Simulation summary

RuRhNiAl$_3$ (No. 99), Cd$_\text{Al}$ (next to 6 Al, 4 Ni and 4 Ru), substituted fraction x = 1/12 | DFT-HSE06 | substitution energy 2.64 eV
MgZnSSe (No. 8), Al$_\text{Zn}$ (site 1 of 3), substituted fraction x = 1/9 | PET-OMat-S (machine-learned potential) | substitution energy 0.22 eV
ScZr$_2$Al (No. 123), Mn$_\text{Zr}$, substituted fraction x = 1/16 | DFT-HSE06 (remark: doubtful: it includes the strain energy of another functional's geometry) | substitution energy 0.12 eV
Pt$_2$PdNi$_6$ (No. 136), Zn$_\text{Pd}$, substituted fraction x = 1/4 | DFT-r2SCAN | substitution energy -0.65 eV